Simulation summary

1L Ga2SeTe2 (α-In2Se3 prototype, bottom→top Te-Ga-Se-Ga-Te), in a form that is polar, but stacked as AbBaC, on its own relaxed lattice by r²SCAN (remark: not checked against measurements; the gap closes away from the polar form, so it's sensitive to the k-mesh; the polar form is unstable) → relative energy (polar phase set to zero) 19.01 meV per 5-atom cell
one CO molecule on free-standing monolayer h-BN with a 16-atom hole (four rings, fused as in pyrene) whose 10 rim atoms each carry one H, the relaxed defect's two sides differ, and one is called the upper by r²SCAN+rVV10 → ΔZPE at the permeation transition state relative to the gas phase 0.012 eV
Co substituting for Si at the coincidence interface of tetragonal MoSi2(110) with β-Si3N4(0001), one solute atom per 0.53 nm², matched at 3:1 surface cells, rotated by 29.9°, Si3N4 strained by 3.1% and 2.8% by RPBE (remark: the same calculation in r2SCAN missed its lab check; an idealized interface, with no sites tried inside the Si3N4; the fracture surfaces are metastable) → ΔW_sep per solute atom (Rice-Wang), solute on the MoSi2 fracture surface, negative for embrittlement -0.43 eV
CH3C(CH3)NH adsorbed on Hf/N-terminated HfN(100) by r²SCAN+rVV10//rev-vdW-DF2 (remark: the same calculation in rev-vdW-DF2 missed its lab check on binding energies) → G_ads (harmonic), 10 Pa, 200 °C -0.92 eV, G_ads (harmonic), 10 Pa, 300 °C -0.64 eV, G_ads (harmonic), 10 Pa, 400 °C -0.37 eV
CoCp(CO)2 adsorbed on Si(110), with one H on each top Si atom, coverage 0.80 per nm², intact by r²SCAN+rVV10 (remark: not checked against measurements) → adsorbate binding energy Eb (more negative = stronger binding) -0.42 eV
Nb2N (P-31m), Na_i by r²SCAN → partial charge on sodium from Bader analysis 0.66 e, local magnetic moment on Na 0 μ_B, relaxation volume ΔV_rel 11.8 Å3, minimum Na-Nb distance 2.31 angstrom, minimum Na-N distance 2.46 angstrom
second transition state in the aqueous cleavage of the Si-O bond of SiF-O at a corner of the cage Si4O6, whose other corners bear H (a cluster model of SiO2) by water (helped by H3PO4), 3 further explicit waters, etchant at 1 mol/L, associative path; at this point: 2 H transfers by ωB97M-V/SMD//B3LYP-D4 → Wiberg bond index of the Si–O bond to the leaving group 0.60, intrinsic atomic orbital (IAO) charge on the Si center 1.92 e, partial charge on the leaving oxygen from intrinsic atomic orbital analysis -1.00 e
SiO2 on Si0.75Ge0.25(001) pseudomorphic to Si, Si dangling bond (backed by two Si and one Ge, a centre of the Pb family) near the interface, 0.9 Å into the Si0.75Ge0.25 from interface 1, total charge 0, reaction: Si• + H2S → Si-SH + H by LC-ωPBE (remark: one path at one site in one model; the bonds that change differ from those named; the released atom ends up bonded, not free; an end point may not be fully relaxed; not checked against measurements) → EIS − E(DB⁰) − E(H2S, gas) 0.68 eV, transition-state energy relative to the isolated neutral dangling bond and gas-phase H2S 1.40 eV, relative energy of the final state (zero: separated neutral dangling bond and H2S gas molecule) 0.23 eV
near-interfacial In_i defect in an a-HfO2/a-InGaZn4O7 stack, 6.0 Å into the amorphous HfO2 from interface 1, bonded to 6 O at charge +3, bonded to 1 Hf + 3 O at charge +1, Fermi level at the VBM of amorphous InGaZn4O7, against tetragonal In by HISS (remark: one site in one model; a hybrid's energy for a metal is a doubtful reference; not checked against measurements) → formation energy (q = +3) -9.56 eV, formation energy (q = +1) -0.91 eV
interstitial H in amorphous InGaZnO4 (cooled at 270 K/ps), mean over 6 sites with 1 In + 2 Zn around the hydroxyl's O, Fermi level at the conduction band minimum, against ½H2 by HSE (remark: a learned potential made the glass; not checked against measurements) → defect formation energy, q = +1 -0.88 eV
single S adatom on a clean TiN(111) slab terminated by Ti by RPBE (remark: the same calculation in r2SCAN+rVV10 missed its lab check on barriers; the program warned about an electronic state; the slab's magnetism may be an artefact) → minimum activation energy for surface diffusion by hopping 0.163 eV
wurtzite GaN, (Mn_Ga–Sc_Ga) defect complex, charge -1, spin 5/2, about Cs symmetry, nucleus: N with 3 Ga at 1.90 to 1.91 Å and 1 Mn at 2.07 Å, 2.07 Å from the atom with the most spin by HSE → p contribution to the site's PAW-sphere spin magnetisation 0.014 electrons
an O vacancy near the interface of amorphous HfO2 on monolayer MoS2, 4.3 Å into the amorphous HfO2 from interface 2, at a site bonded to 4 Hf, Fermi level at the VBM of monolayer MoS2, against O2 molecules by r²SCAN+rVV10 (remark: one site in one model; not checked against measurements) → formation energy (q = +1) 3.33 eV
iridium diffusion along the Σ5 (310)[001] symmetric tilt grain boundary in fcc rhodium by RPBE (remark: the same calculation in r2SCAN missed its lab check) → energy of Ir in the substitutional position above its ground-state configuration there 0.00 eV, relative stability of the Ir interstitial/interstitialcy (energy above the lowest-energy Ir state there) 1.02 eV
amorphous In-Zn-O with In:Zn = 1:2, O atom (neighbours Zn at 1.96 Å (which has 4 O), In at 2.06 Å (5 O), Zn at 2.20 Å (4 O), In at 2.38 Å (6 O); 2.43 Å from the defect) at interstitial H (charge -1; as H on metal; nearest metals Zn at 1.7 Å, Zn at 2.0 Å, In at 2.0 Å, In at 2.8 Å and Zn at 3.3 Å) by HSE06 ΔSCF on r²SCAN geometries (remark: not checked against measurements; a learned potential made the glass; it may ionize in a larger cell; usually not the lowest form at this charge; without the cell's charged background, about 0.2 eV higher per unit of positive charge) → O 1s BE shift vs. mean O BE of the defect-free film -0.14 eV
bare wurtzite ZnO(10-10) surface, surface Zn atom (bonded to 3 O, and to I of the adsorbate; 0.1 Å below the adsorbate-free surface's top heavy atom; one of 2 alike) beside reacted SiH2I2 (split into H2ISi (on O and Zn) and I (on Zn)), coverage 0.75 per nm² by HSE06 ΔSCF on r²SCAN+rVV10 geometries (remark: its lab check passed, but had no case like this; its calibration, in a metal, may not carry over; other products may be lower) → Zn 2p3/2 BE (vs. E_vac of the adsorbate-free surface, one-point calibration to experiment) 1026.92 eV
Al7InN8 (Cm), Ba_In, an ordered alloy by r²SCAN with HSE06 band edges + a polaron self-interaction correction (remark: the host's gap may be too narrow; this method missed its lab check) → charge-state transition level (0/−) referenced to the VBM 2.02 eV, charge-state transition level (0/−) under the CBM 2.51 eV
Zn(OH)(H2O)2-OZn(OH)(H2O)2 cluster (model of an In-, Ga-, Zn- or Sn-based oxide such as IGZO or ITO) undergoing Zn-O bond cleavage by oxalic acid in aqueous solution, 3 further explicit waters, etchant at 1 mol/L, a path on which the metal first binds the new group by LC-ωPBE-D3(BJ)/SMD//B3LYP-D4 (remark: this method missed its lab check; the change with temperature is unreliable; the metal has fewer neighbors than in many solids, so may react far more easily than its film; the metal may hold too few waters; ωB97M-V's barriers on metals are below measured ones; forms with a further bridge, which can be much lower, were left out) → log10 of the reaction rate per bond in 1/s from the Eyring equation at 80 °C with 1 M etchant 8.5
bixbyite In2O3, F_i, charge 0, C1 symmetry, atom: the defect's F, with 3 In and 3 O as neighbours by r²SCAN → Einstein frequency along the stiffest axis (all other atoms fixed) 482 cm⁻¹, Einstein wavenumber along the intermediate principal axis (all other atoms fixed) 275 cm⁻¹, lowest principal Einstein frequency of the atom with the rest of the lattice held fixed 168 cm⁻¹
alpha-cristobalite SiO2 (101) surface carrying 4.9 × 10¹⁴ single silanols/cm², band of the O-H stretch of hydrogen-bonded OH bonded to Si (one mode per cell) at the reacting site after the step O-HfCl3* + H2S → O-HfCl2(SH)* + HCl (earlier: HfCl4 binds at O-H and loses Cl as HCl), 1.6 nm² cell by GGA-PBEsol (remark: not checked against measurements; the product may have lower forms; rough, from few k-points) → IR band intensity per simulation cell (sum over both field directions parallel to the surface) 1500 km/mol
product complex of the gas-phase abstraction Ni(tmeda)Cl2 + NH2 → Ni(CH3N(CH3)CH2CHN(CH3)CH3)Cl2 + NH3, doublet; tmeda: tetramethylethylenediamine by ωB97X-D3(BJ) (remark: spin-contaminated) → C–H separation for the bond that undergoes scission in the reaction 3.53 angstrom, bond order (Mayer) of the C–H bond broken on going from reactants to products 0.00, N–H distance (bond formed in the reaction) 1.01 angstrom, Mayer bond order of the N–H bond formed in the reaction 0.97
alpha-Bi2Se3, Br_Se, on the 6c site with 3 Bi neighbours at a mean 2.85 Å by DD-RSH-CAM (remark: a further charge may be stable; this method missed its lab check) → most positive thermodynamically stable charge state 1 e, lower limit of the stable charge states 0.00 e
wurtzite AlN (P63mc), Au on Al's site, charge +2, spin 1, about C3v symmetry, nucleus: Al with 4 N at 1.86 to 1.89 Å, 1.89 Å from the atom with the most spin, mean of 6 alike by HSE (remark: the isotropic part lacks core polarization) → principal ²⁷Al hyperfine coupling of smallest magnitude -4.33 MHz, ²⁷Al principal hyperfine constant Aii (middle in magnitude) -6.69 MHz, largest-magnitude principal value of the ²⁷Al hyperfine tensor -6.88 MHz
amorphous Ga-Zn-O with Ga:Zn = 2:1, O atom (bonded to 2 Ga and 1 Zn; 3.85 Å from the defect) (the higher in coupling of 2 such) at interstitial H (charge +1; as a hydroxyl; nearest metals Zn at 2.4 Å, Zn at 2.5 Å, Ga at 2.6 Å, Zn at 2.7 Å and Ga at 3.0 Å) by HSE06 on r²SCAN geometries (remark: such values missed their lab check; a learned potential made the glass; includes a lasting rearrangement of the glass) → C_Q (e²qQ/h) of ¹⁷O 5.64 MHz
diamond (Fd-3m) with Te on 0.781% of the C sites (1.4×10²¹ cm⁻³), periodic array of neutral dopants, at the undoped r2SCAN lattice, site symmetry 3m, no spin-orbit coupling by TASK on r²SCAN geometries (remark: not checked against measurements; another form is close in energy, and other methods may prefer it; the conduction band edge is ill-defined) → doping-induced energy shift of the bottom level of the split CB edge manifold -0.717 eV, spectral weight carried by the lowest level arising from the conduction-band-edge splitting 24 %, energy shift on doping of the second-lowest component of the split conduction band minimum -0.078 eV, unfolded spectral weight of the second-lowest component of the split conduction band minimum 50 %, shift ΔE of the third-lowest CBM-derived level upon doping 0.197 eV, spectral weight of the third-lowest level into which the conduction band edge splits 20 %
thermal ALD of CoSi2 on Si-terminated CoSi2(111) from CoCp(CO)2, then SiH3CH3, doses: 10 Pa for 2 s then 100 Pa for 10 s, with 5 s purges by a mean-field microkinetic model on optB88-vdW//rev-vdW-DF2 (worse than guessing on published processes) (remark: this model missed its lab check; growth from the precursor alone may be false; the model has no sink for the precursor's carbon, so any that stays limits growth; no growth of CoSi2, with solid C favoured; that may be false, as this functional puts deposition too far uphill) → net growth per cycle of cobalt at a deposition temperature of 400 °C 0.042 atoms/nm², net growth per cycle of silicon at a deposition temperature of 400 °C 0.084 atoms/nm²
HfSi2 (Cmcm), (110) surface, C49 structure, axes c < a < b, 17.7 Å slab, cut between atomic planes 0.70 Å apart, with Si outermost on both sides, reconstructed in a cell of 3.64 × 15.05 Å, on one of the slab's two faces, for the Si atom 0.27 Å below the outermost atom by r²SCAN (remark: r2SCAN probably overstates the clean faces' magnetism; may depend on the slab's thickness; the slab may have begun to change phase, so it may depend on the thickness) → net Bader charge -0.65 e, shortest Si-Si interatomic distance 2.461 angstrom, atomic magnetic moment 0.00 μ_B
Al3Nb (I4/mmm), bound B–vacancy pair, with the vacancy on the Al site,, the lowest of the inequivalent Al sites, B next to 4 Nb and 8 Al, including the vacancy's formation, B taken from B2H6 with release of H2, removed Al referred to the pure element by RPBE on rescaled r²SCAN geometries (remark: not checked against measurements) → solution energy without ZPE correction 1.96 eV, heat of solution with the ZPE correction calculated in r2SCAN 1.58 eV
a Ge dangling bond (backed by two O and one Ge) near the interface of GeO2 on Ge(001) (model 2), 1.1 Å into the amorphous GeO2 from interface 1, total charge 0, reaction: Ge• + NH3 → Ge-NH2 + H by r²SCAN (remark: one path at one site in one model; the bonds that change differ from those named; the released atom ends up bonded, not free; a carrier stays in the bands, so the reacting atoms have another charge; only H's modes are counted; not checked against measurements) → vibrational zero-point term in the forward activation barrier for ¹H -0.160 eV, zero-point energy correction to the forward activation energy, with deuterium -0.114 eV, ZPVE correction to the reverse reaction barrier with H -0.121 eV, zero-point shift of the backward barrier, ²H -0.086 eV, ΔE_ZPE (reaction, H) -0.039 eV, ZPE correction to the reaction energy (D) -0.028 eV
short-circuited RuO2(100)/Hf0.5Zr0.5O2(001)/RuO2(100) capacitor with a polar Pca2_1 film and O-terminated electrodes, 8 cation planes thick, ordered alloy, rutile RuO2 strained to fit the film, abrupt single-domain model, polarization counted from cubic fluorite, with 1/2 O added and 1/2 H added for each outermost cation at its top interface, at the top electrode by TASK on r²SCAN+rVV10 geometries (remark: the same calculation in r2SCAN+rVV10 missed its lab check; sensitive to spin; includes any change in the interface's bonding) → electron barrier change ΔΦn upon polarization switching (away from the electrode minus toward it) -0.02 eV
homogeneous gas-phase protolytic reaction between SiH3N(CH3)2 and PH3 producing PH2SiH3 and HN(CH3)2 by CCSD(T)//ωB97X-D3(BJ) → ΔrH(298 K) 32.8 kJ mol⁻¹
the reaction N2O* → N2* + O* on Mo(110) precovered with 1.7 C6H6 per nm², 1.75 nm² cell by r²SCAN+rVV10//rev-vdW-DF2 (remark: the same calculation in rev-vdW-DF2 missed its lab check on clean surfaces' barriers; an adsorbed state may be short-lived; it may split as it lands) → ETS − EIS, with the adsorbed reactant as initial state 0.07 eV